First-principles data

We ran r2SCAN+rVV10 on the reaction Si-C + HBr → Si-Br + H-C of one molecule with one Si-C bond in non-crystalline silicon oxycarbide containing 9 atom % C but no H (simulation cell Si$_{42}$C$_{10}$O$_{64}$) (for a representative 1.85 Å bond between the Si under attack (bound to 3 O, 1 C) and the leaving-group C (bound to 4 Si, at 106°, 114° and 122° to the bond)) (remark: this method missed its lab check on reaction energies; the glass is a bond-switching model) and found that its change in Gibbs free energy on reaction at 1 bar per gaseous species and 25 °C is 0.48 eV, its change in Gibbs free energy on reaction at 1 bar per gaseous species and 400 °C is 1.08 eV and its change in Gibbs free energy on reaction at 1 bar per gaseous species and 900 °C is 1.85 eV. We ran r2SCAN+rVV10 on the reaction Zr-O + H2S → Zr-SH + H-O of one molecule with one Zr-O bond in a-ZrO$_{2}$ (a single typical 2.18 Å bond between the attacked Zr (bound to 7 O) and the leaving O (bound to 3 Zr, angles to the bond 102° and 103°)) (remark: this method missed its lab check on reaction energies; a learned potential made the glass; other bonds change too; the search is unsure in glasses with a metal; the attacked bond doesn't fully break) and found that its change in Gibbs free energy on reaction at 1 bar per gaseous species and 25 °C is 2.37 eV, its change in Gibbs free energy on reaction at 1 bar per gaseous species and 400 °C is 3.04 eV and its change in Gibbs free energy on reaction at 1 bar per gaseous species and 900 °C is 3.89 eV. We ran r2SCAN+rVV10 on the reaction Si-O + H2 → Si-H + H-O of one molecule with one Si-O bond in a-Al$_{2}$SiO$_{5}$ (for one 1.57 Å Si–O bond chosen for a low-energy transition state, attacked Si bonded to 4 O, leaving O bonded to 1 Si and 1 Al with a bond angle of 147°) (remark: this method missed its lab check on reaction energies; a learned potential made the glass; the search is unsure in glasses with a metal; the attacked bond doesn't fully break) and found that its change in Gibbs free energy on reaction at 1 bar per gaseous species and 25 °C is 1.43 eV, its change in Gibbs free energy on reaction at 1 bar per gaseous species and 400 °C is 1.93 eV and its change in Gibbs free energy on reaction at 1 bar per gaseous species and 900 °C is 2.60 eV.